Q: What does PET-OMat-S (machine-learned potential) give for Pu2RuOsB8 (Amm2) (remark: not the ground state)?
A: The bulk modulus B is 225 GPa.

Task: estimate the DFT (PBEsol) result for Cd2GeSe4 (I-42m).
Answer: bulk modulus B 29 GPa

Q: What does HSE06 hybrid DFT give for Ti4AuN3 (P63/mmc)?
A: The bulk modulus B is 237 GPa.

Q: What does r2SCAN meta-GGA give for Mn4NbTi (P-3m1) (remark: doubtful: the cells may be in different spin or electronic states, so their differences needn't come from the stated change)?
A: The bulk modulus B is 250 GPa.